formula; method; result
F-43m BN(110) on Pa-3 SrN2O6(110); r2SCAN+rVV10 with HSE06 band edges; "valence-band edge of BN above that of SrN2O6 2.70 eV; conduction-band edge of BN above that of SrN2O6 2.71 eV"
cubic RbCl(100)/cubic RuSi(100) heterostructure; r2SCAN+rVV10 with HSE06 band edges; "valence-band edge of RbCl above that of RuSi -3.87 eV; conduction-band edge of RbCl above that of RuSi 1.73 eV"